Q: What does r2SCAN+rVV10 give for rhombohedral Be<sub>3</sub>HgI<sub>6</sub> (space group R-3, No. 148)?
A: The volume is 34.5 Å^3/atom.

Q: What does r2SCAN meta-GGA give for hexagonal Ni<sub>3</sub>Lu<sub>4</sub>Si<sub>3</sub>I (space group P-6m2, No. 187)?
A: The weighted surface energy of the Wulff shape is 0.66 J/m², the area fraction of the dominant facet family in the Wulff shape is 68 %, the flatness of the crystal's equilibrium form is 4.57, the equilibrium crystal shape (ECS) elongation is 1, the particle sphericity from the Wulff construction is 0.66 and the formation energy of a 5-nanometer particle is -0.745 eV per atom.

Q: What does r2SCAN meta-GGA give for a (101)-oriented surface of orthorhombic Ga<sub>2</sub>Pt<sub>3</sub>GeSi<sub>3</sub> (space group Pmmn, No. 59)?
A: The specific surface energy is 0.96 J/m².

Q: What does r2SCAN meta-GGA give for cubic silver bismuth diselenide (AgBiSe<sub>2</sub>) (space group Fd-3m, No. 227)?
A: The bulk modulus B<sub>0</sub> is 61 GPa.

Q: What does r2SCAN meta-GGA give for cubic IrAgO<sub>3</sub> (space group Pn-3, No. 201)?
A: The bulk modulus B<sub>0</sub> is 85 GPa.

Q: What does HSEsol give for rhombohedral WBSe<sub>3</sub> (space group R3m, No. 160)?
A: The net magnetic moment μ is 0.00 Bohr magnetons per atom.

Task: estimate the HSE06 hybrid DFT result for monoclinic MnCoSr<sub>2</sub>Si<sub>2</sub>O<sub>10</sub> (space group P2<sub>1</sub>, No. 4).
Answer: calculated bandgap 1.73 eV

Task: estimate the GGA-PBEsol result for cubic zirconium monogermanide (ZrGe) (space group Fm-3m, No. 225).
Answer: formation energy -0.81 eV per atom

Q: What does r2SCAN+U+rVV10 give for monoclinic Cu<sub>6</sub>CaO<sub>8</sub> (space group C2/m, No. 12)?
A: The max. atomic moment is 0.63 μ_B, the saturation magnetisation μ_0M_s is 0.00 T and the energy advantage of parallel spin alignment over the best alternative arrangement is -124 meV per magnetic atom.

Q: What does r2SCAN meta-GGA give for a (100)-oriented surface of tetragonal Mo<sub>7</sub>Nb (space group P4/mmm, No. 123) (remark: on the NbMo3 side of (100), with the saddle 0.39 eV below the gas)?
A: The r2SCAN E<sub>act</sub> for surface dissociation of H<sub>2</sub>O (gas-phase initial state) is 0.00 eV.

Task: estimate the r2SCAN+U result for the (110) surface of Ni9Co2O12 (space group C2/m).
Answer: specific surface energy 1.83 J/m²

Task: estimate the r2SCAN meta-GGA result for orthorhombic ZrCrO<sub>5</sub> (space group Pnma, No. 62).
Answer: formation energy -2.56 eV per atom